Ba2VS3F2 (space group Pnma)
functional: r2SCAN meta-GGA
F$_{vib}$ including zero-point energy at 50 K: 35 meV atom⁻¹
F$_{vib}$ including zero-point energy at 100 K: 32 meV atom⁻¹
F$_{vib}$ including zero-point energy at 200 K: 13 meV atom⁻¹
F$_{vib}$ including zero-point energy at 298 K: -15 meV atom⁻¹
F$_{vib}$ including zero-point energy at 600 K: -145 meV atom⁻¹
F$_{vib}$ including zero-point energy at 1000 K: -375 meV atom⁻¹

YSc3(BO3)4 (space group P-1)
functional: r2SCAN meta-GGA
F$_{vib}$ including zero-point energy at 50 K: 98 meV atom⁻¹
F$_{vib}$ including zero-point energy at 100 K: 97 meV atom⁻¹
F$_{vib}$ including zero-point energy at 200 K: 91 meV atom⁻¹
F$_{vib}$ including zero-point energy at 298 K: 79 meV atom⁻¹
F$_{vib}$ including zero-point energy at 600 K: 12 meV atom⁻¹
F$_{vib}$ including zero-point energy at 1000 K: -127 meV atom⁻¹

triclinic SrCuCr$_{2}$O$_{8}$ (space group P$\bar{1}$, #2)
functional: r2SCAN meta-GGA
F$_{vib}$ including zero-point energy at 50 K: 72 meV atom⁻¹
F$_{vib}$ including zero-point energy at 100 K: 70 meV atom⁻¹
F$_{vib}$ including zero-point energy at 200 K: 59 meV atom⁻¹
F$_{vib}$ including zero-point energy at 298 K: 40 meV atom⁻¹
F$_{vib}$ including zero-point energy at 600 K: -53 meV atom⁻¹
F$_{vib}$ including zero-point energy at 1000 K: -230 meV atom⁻¹

orthorhombic CsCaI$_{3}$
functional: r²SCAN+rVV10
F$_{vib}$ including zero-point energy at 50 K: 11 meV atom⁻¹
F$_{vib}$ including zero-point energy at 100 K: -1 meV atom⁻¹
F$_{vib}$ including zero-point energy at 200 K: -40 meV atom⁻¹
F$_{vib}$ including zero-point energy at 298 K: -91 meV atom⁻¹
F$_{vib}$ including zero-point energy at 600 K: -293 meV atom⁻¹
F$_{vib}$ including zero-point energy at 1000 K: -621 meV atom⁻¹